DFT results

Ta5NbN3 [Cm], neutral Ta interstitial, 27-atom cell by GGA-PBEsol => mean density of states in a window of roughly ±0.4 eV centred on E_F 0.431 states/eV per atom
GeSi₁₀Sn [Cm, No. 8], neutral Si monovacancy (V_{Si}) (site 1 of 10), 36-atom cell, chemical potentials of the pure elements by vdW-DF-cx (remark: doubtful: it includes the strain energy of another functional's geometry) => ΔE_f 2.02 eV
ε-AuSn₂ by DFT-LDA (remark: doubtful: it includes the strain energy of another functional's geometry) => formation energy -0.09 eV/atom; vs measured: formation enthalpy = -42.5 kJ/mol (ε, orthorhombic)
GeN₂OSi [Cm, No. 8], Si-site Ga (Ga_{Si}), 1 of 6 replaced by DFT-LDA (remark: doubtful: the moment doesn't fit the electron count, so bands are partly filled on this k-mesh) => total magnetic moment per cell 0.890 μ_B, max. atomic spin moment m_s 0.137 μ_B
Hf₂S₆Zr [C2/m, No. 12] by PBE+D3(BJ) => unit cell dimension a 13.10 Å, b-axis lattice constant 3.616 Å, lattice parameter c 8.504 Å, ρ_calc 5.445 g/cm3, average distance from each atom to its closest neighbor 2.541 Å, angle β between the conventional lattice vectors a and c 104.0 °
MoS₂Se₂W [Cm, No. 8], two-dimensional structure, 2-layer-thick film by PBE+D3(BJ) => hole effective mass m_h* harmonically averaged over directions 1.114 m₀
B1 PbS by WC => calculated E_gap 0.33 eV; vs measured: band gap = 0.41 eV (cubic, 298 K)
GaAlPAs [Pmm2], neutral Ga vacancy, 32-atom cell by GGA-PBEsol (remark: doubtful: the moment doesn't fit the electron count, so bands are partly filled on this k-mesh) => calculated widest band gap in the vicinity of the Fermi level 0.931 eV, calculated ε(lowest unoccupied) − ε(highest occupied) 0.000 eV
MnPS₃, neutral Mn monovacancy (V_{Mn}) in a sheet, supercell size: 30 atoms by HSE03 (remark: not the ground state; doubtful: the step to a band edge, which was taken from another method's bands, may not hold here) => calculated widest band gap in the vicinity of the Fermi level 1.485 eV, calculated ε(lowest unoccupied) − ε(highest occupied) 0.236 eV
Al₂C₄Ti₃W₃ [P3̄m1, No. 164] by PW91 => mean density of states in a window of roughly ±0.4 eV centred on E_F 0.359 states/eV per atom
As₂Nb(100) surface [C2/m, No. 12], 8.2 Å slab by PET-OMat-S+D3(BJ) (machine-learned potential) => surface energy γ 1.73 J m-2
AlC₂NbTi₂ [P3m1, No. 156] by r2SCAN meta-GGA => mean density of states in a window of roughly ±0.4 eV centred on E_F 0.314 states/eV per atom
PbSe₂SnTe, neutral Se monovacancy (V_{Se}) (next to 3 Sn) in a sheet, 35-atom cell, chemical potentials of the pure elements by MACE-MPA-0 (machine-learned potential) (remark: doubtful) => ΔE_f 0.75 eV
layered LiNbO₂, neutral Nb monovacancy (V_{Nb}), supercell size: 32 atoms by r2SCAN meta-GGA => avg. 1NN radial relaxation around the defect (+ outward, − inward) 0.052 Å, maximum displacement of a host atom from its unrelaxed position 0.111 Å
Nb2WMoS8 [Pmm2], In substituting for Nb (site 2 of 2), 1 in 4 by DFT-LDA (remark: doubtful: the cells may differ in a second way, such as a distortion that only some of them made, so their differences needn't come from the stated change) => mean density of states in a window of roughly ±0.4 eV centred on E_F 0.297 states/eV per atom
Be₂CCaS(112̄0) surface [P3m1, No. 156], 5.1 Å slab by WC => calculated smallest valence-to-conduction band gap at the same k-point 1.312 eV